Simulation summary

Ba4Zn2As2BiSb [Pm] was studied in PBEsol, where its energy of mixing ΔE_mix (reference states: Ba2ZnAsSb and Ba2ZnAsBi, both in space group P21/m) equals 0.783 meV/atom.
Within HSE06, the (001) facet of Y2PtSi [P2_1/m, No. 11] (21.9 Å thick) is found to have a work function φ of 2.29 eV.
Within HSE06, neutral Ti_Hf (site 3 of 5) in Hf5Ti3C8 [P1, No. 1] (pure-element reservoirs, 48-atom supercell) (remark: doubtful: it includes the strain energy of another functional's geometry) is found to have an E_f of 0.31 eV.
Fe_Mn in TiMoMn4 [F-43m, No. 216] (1 of 16 replaced) was studied in PET-OMat-S (machine-learned potential), where its substitution energy E_sub equals 0.14 eV.
Within r2SCAN, the (010) surface of Pt3Cu2In [Cmmm] (6.0 Å film) is found to have an avg. NN distance rNN of 2.609 angstrom, an extent of the slab's atomic coordinates along the surface normal of 4.493 angstrom and a minimum nearest-neighbour distance of 2.535 angstrom.
Sc3Se2S2 [C2/m, No. 12] was studied in PBEsol, where its ΔHf equals -1.90 eV/atom.
Within HISS, the (11-20) facet of GaAl3P2As2 [P3m1, No. 156] (3.9 Å thick) is found to have a calculated minimum vertical band gap of 3.201 eV.
Within LDA, Pb_Al in Ti5NbAl2C4 [P-3m1, No. 164] (with 25% lead) is found to have a density of states N(E) averaged over approximately EF ± 0.4 eV of 0.353 states/eV per atom.
Within r2SCAN+SOC, W_Ti in MoSi2-type Ti2Pd (1 of 18 replaced) is found to have a density of states N(E) averaged over approximately EF ± 0.4 eV of 0.751 states/eV per atom.
Within HSE06, the (010) facet of La2NiRuO6 [P2_1/c, No. 14] (5.6 Å thick) (remark: doubtful: the run may have ended in a false, metastable or unconverged electronic or spin state) is found to have an E_surf of 1.28 J/m^2.
Within WC, the (110) facet of Mg2IrZn2 [C2/c, No. 15] (8.5 Å thick) is found to have a density of states N(E) averaged over approximately EF ± 0.2 eV of 0.387 states/eV per atom.
Within HSE06, O substituting for F in Rb2OsF2Br4 [C2/m] (1 in 8) is found to have a substitution energy E_sub of 1.75 eV.
Neutral V_Co (next to 4 Al and 8 Co) in TiCo6Al [P4/mmm, No. 123] (supercell of 32 atoms) was studied in r2SCAN (remark: doubtful), where its density of states N(E) averaged over approximately EF ± 0.4 eV equals 0.696 states/eV per atom, its spin polarization ratio near the Fermi energy equals -59.33 %, its M_tot per cell equals 27.57 μ_B and its highest spin moment of any atom equals 1.540 μ_B.
The (110) facet of Ta2VW3 [P4/mmm, No. 123] (4.5 Å thick) was studied in HSE06, where its work function φ equals 4.77 eV.
Within SevenNet-l3i5 (machine-learned potential), neutral O_i in Sr4Ga3Ge [Pmm2, No. 25] (pure-element reservoirs, 32-atom supercell) is found to have an E_f of -4.14 eV.
Within LDA, the (10-10) facet of ZrNi2Si [P6_3/mmc, No. 194] (10.2 Å thick) is found to have a density of states N(E) averaged over approximately EF ± 0.2 eV of 0.804 states/eV per atom.
The (110) facet of RhNi4 [I4/m, No. 87] (4.0 Å thick) was studied in PBEsol+DMFT, where its largest long-lived d-shell local moment in the paramagnetic state equals 0.684 μ_B, its max. d-shell μ_inst equals 1.212 μ_B and its quasiparticle mass renormalization equals 2.709.
Cu_Zn (site 3 of 4) in Cd3Zn4O7 [Cm, No. 8] (1 of 12 replaced) was studied in PBEsol, where its M_tot per cell equals 1.08 μ_B and its highest spin moment of any atom equals 0.557 μ_B.
Within HSE06, the (11-20) facet of YZrB4 [P6/mmm, No. 191] (4.8 Å thick) is found to have a calculated Eg of 0.00 eV.
The (100) surface of CsLi2Sb [Pmmn] (19.1 Å film) was studied in r2SCAN, where its electron affinity χ equals 2.09 eV.
Pb4MgS5 [I4, No. 79] was studied in PBEsol, where its ΔHf equals -0.70 eV/atom.
Cl_S (site 1 of 2) in Y4CS3 [I4/mmm, No. 139] (1 of 12 replaced) was studied in PBEsol, where its density of states N(E) averaged over approximately EF ± 0.4 eV equals 0.307 states/eV per atom.
A neutral Ti-on-Co antisite in Ti2Ta2Co [I4/mmm] (25-atom cell) was studied in PBEsol (remark: doubtful: the average over energy may be far from the value at the Fermi level itself, and can even change the other way), where its density of states N(E) averaged over approximately EF ± 0.4 eV equals 1.148 states/eV per atom.
The (010) facet of Ir5Rh4 [Immm, No. 71] (8.1 Å thick) was studied in N12, where its density of states N(E) averaged over approximately EF ± 0.2 eV equals 1.481 states/eV per atom.